Simulation summary

Crystal & System & Functional & Remark & Result \\
\hline
exchange reaction MoCl4(g) + Si2H6(g) → MoHCl3(g) + SiH3SiH2Cl(g) & - & transition-state theory with Eckart tunneling on PW6B95-D3(BJ)//ωB97X-D3(BJ) & not checked against measurements & log10 rate constant (cm3 molecule-1 s-1, 100 °C, high-P limit) -26.0; log10 rate constant (cm3 molecule-1 s-1, 200 °C, high-P limit) -23.4; log10 rate constant (cm3 molecule-1 s-1, 300 °C, high-P limit) -21.7; log10 rate constant (cm3 molecule-1 s-1, 400 °C, high-P limit) -20.5 \\
monoclinic HfO2(001) slab supported on non-crystalline SiO2 & Si atom (bonded to 1 H at 1.45 Å and 3 O at 1.62 to 1.66 Å; bonded to the added H; 1.5 Å into the amorphous SiO2 from the interface) at an O vacancy with added 2 H (charge 0; 0.3 Å into the amorphous SiO2 from the interface) in a stack & PBEsol ΔSCF on HSE06 geometries & atoms' shifts narrowly missed their lab check; one small model of the interface; atoms move off their sites; the frozen core made Si's shifts 12% too large in test molecules & Si 2p chemical shift from the average binding energy in the bulk-like region of the amorphous SiO2 in the absence of the defect -0.61 eV; initial-state term of the Si 2p XPS chemical shift, measured from the mean peak position within the amorphous SiO2 layer of the model without the defect -0.20 eV; final-state term in ΔEB(Si 2p), taking the interior mean of the defect-free amorphous SiO2 as zero -0.41 eV \\
bare cobalt(0001) & MoCl5 adsorbed on a full inhibitor layer of aniline (bound by aniline → C6H6N* + ½ H2; 2.0 per nm²), less one molecule per cell,, slab cell with a surface area of 1.47 nm² & optB88-vdW//r²SCAN+rVV10 & not checked against measurements; its electronic state is in doubt & molecular adsorption energy (negative if bound) -4.17 eV \\
vacancy-compensated Be-doped zinc-blende Al0.67Sc0.33N (18.8% of cation sites substituted, 6.25% of N sites vacant) & 0 GPa, Al23Sc16Be9N45 quasirandom supercell, single configuration & LDA & not checked against measurements & a-axis lattice constant 4.445 Å \\